First-principles data

Crystal  Case  Functional  Remark  BE(N 1s) − BE(N 1s of N bound to 2 C and one Hf in gas-phase HfCp(NMe2)3) [eV]
silanol-terminated SiO$_{2}$ (α-cristobalite, (101) face) with 4.9 single ≡Si–OH sites per nm²  N atom (in a molecule with no bond to the surface; bonded to 2 C and Hf; accepting an H bond from O; one of 3 alike) of intact adsorbed HfCp(NMe2)3, coverage = 0.61/nm2  HSE06 ΔSCF on r2SCAN+rVV10 geometries  not checked against measurements  0.95
β-Si$_{3}$N$_{4}$(0001) termination carrying 6.0 NH$_{2}$ + 6.0 NH per nm²  N atom (in C7H14HfN3; bonded to 2 C and Hf; accepting an H bond from N) of the adsorbed product of the step N-Hf(C5H5)(NMe2)2* + N2H4 → N-Hf(C5H5)(NMe2)(NHNH2)* + HNMe2 (earlier: HfCp(NMe2)3 binds at N-H and loses NMe2 as HNMe2), coverage = 0.67/nm2  HSE06 ΔSCF on r2SCAN+rVV10 geometries  not checked against measurements; the product may have lower forms  -1.32